Computed values

substrate-free ZrO₂ film 6 cation layers thick, cut parallel to the (100) plane of the antipolar Pbca crystal, Miller indices referred to a 10.1 × 5.3 × 5.1 Å cell, 1 HF adsorbed per 27 Å² surface cell on each side; r²SCAN+rVV10 (remark: not checked against measurements); surface energy (mean of both faces, relative to the crystal and free HF at 0 K): 0.7 J/m²; energy relative to the bulk monoclinic (P21/c) phase and free HF at 0 K: 208.9 meV per cation; energy of the crystal that it was cut from relative to the bulk monoclinic (P21/c) phase: 21.0 meV per cation; energy change from the bare film (per HF taken up, negative if favorable): -2.410 eV
freestanding HfO₂ membrane with (010) faces and 7 cation layers, derived from the monoclinic P21/c polymorph, unpassivated; LDA on r²SCAN+rVV10 geometries (remark: not checked against measurements); surface energy (mean of both faces): 1.8 J/m²; energy relative to the bulk monoclinic (P21/c) phase: 412.9 meV per cation; magnitude of the difference between its faces' vacuum levels: 0.00 eV